Computed values

compound  symmetry  system  method  remark  result
o-HfO2  #29  Hf-site Zr neighboring a native O interstitial, charge -1, spin 1/2, about C1 symmetry, nucleus: Zr with 8 O at 2.05 to 2.32 Å, part of the defect, 4.3 Å from the atom with the most spin  r²SCAN on HSE06 geometries  this charge is never the stable one; the electron may be partly the host's own  quadrupole coupling eQVzz/h of ⁹¹Zr -19.6 MHz; net spin on the atom (in its Voronoi cell) 0.022 electrons
zircon-type ZrSiO4  -  Zr-site vacancy, charge -1, spin 1/2, about C1 symmetry, nucleus: Zr with 8 O at 2.11 to 2.29 Å, 4.22 Å from the atom with the most spin  r²SCAN on HSE06 geometries  this charge is never the stable one; the state is in doubt  quadrupole coupling eQVzz/h of ⁹¹Zr -21.4 MHz; net spin on the atom (in its Voronoi cell) 0.000 electrons
monoclinic ZrO2  -  Zr-site Ti neighboring a native O interstitial, charge +1, spin 1/2, about C1 symmetry, nucleus: Zr with 8 O at 2.05 to 2.78 Å, 2.78 Å from the atom with the most spin  HSE06 hybrid DFT  -  quadrupole coupling eQVzz/h of ⁹¹Zr -39.7 MHz; field-gradient asymmetry η 0.57; net spin on the atom (in its Voronoi cell) -0.005 electrons; net p spin on the atom (in its PAW sphere) 0.001 electrons; net d spin on the atom (in its PAW sphere) -0.005 electrons
quartz (SiO2)  #154  Si-site Zr neighboring Si-site Zr, charge +1, spin 1/2, about C1 symmetry, nucleus: Zr with 4 O at 1.91 to 2.10 Å, part of the defect, 2.1 Å from the atom with the most spin  DD-PBE0 on HSE06 geometries  the sign means little, as η is near 1  quadrupole coupling eQVzz/h of ⁹¹Zr -25.5 MHz
ZrHfO4  #7  Hf-site La neighboring an O-site vacancy, polar orthorhombic phase, Hf and Zr in alternate (001) planes, charge +2, spin 1/2, on the O site with 2 Hf and 1 Zr at a mean 2.11 Å, about C1 symmetry, nucleus: Zr with 7 O at 2.03 to 2.28 Å, 2.28 Å from the atom with the most spin  HSE06 hybrid DFT  the defect's images may have set the spin's place  quadrupole coupling eQVzz/h of ⁹¹Zr -35.4 MHz; field-gradient asymmetry η 0.25; net spin on the atom (in its Voronoi cell) -0.005 electrons; net s spin on the atom (in its PAW sphere) -0.001 electrons; net d spin on the atom (in its PAW sphere) -0.005 electrons